First-principles data

## AuAsO4 [Cc]
hybrid DFT (HSE06) results
theoretical lowest direct bandgap: 3.56 eV
bandgap calculated with spin–orbit coupling (SOC): 3.48 eV
theoretical Eg^dir (with SOC): 3.54 eV

## Ba2MgTe3 [Pnma]
hybrid DFT (HSE06) results
theoretical lowest direct bandgap: 2.24 eV
bandgap calculated with spin–orbit coupling (SOC): 1.98 eV
theoretical Eg^dir (with SOC): 1.98 eV